Ge-containing Si(001) at −1% strain in equilibrium with a reservoir of I at Δμ = −0.5 eV
functional: VASP (PBE)
surface free energy: 0.873 J m⁻²
mean value of the surface stress: -0.548 N/m
separation from the nearest phase boundary: 0.27 eV
segregation energy E_seg: -0.0428 eV